Simulation summary

Formula & Symmetry & Theory & Mean atomic volume [Å^3/atom] \\
\hline
manganese aluminum boride Mn$_{2}$AlB & #194 & r²SCAN & 12.1 \\
lithium copper magnesium telluride Li$_{3}$Cu$_{3}$MgTe$_{4}$ & #160 & r2SCAN+rVV10 & 20.3 \\
La-Cu-In-Al compound La$_{6}$Cu$_{16}$InAl$_{6}$ & #225 & r²SCAN & 17.8 \\
CoRu2Pt2Al4 & I4/mmm & r²SCAN & 13.3 \\
Cu23ZnAs7PoS32 & P1 & r2SCANh & 18.5 \\
CaRb$_{7}$SbTe$_{3}$ & #71 & r2SCAN+rVV10 & 48.5 \\
magnesium gallium arsenide Mg$_{3}$Ga$_{8}$As$_{10}$ & #156 & r²SCAN & 23.0 \\
zinc gold oxide ZnAu$_{2}$O$_{4}$ & #141 & HSE06+D3 & 13.8 \\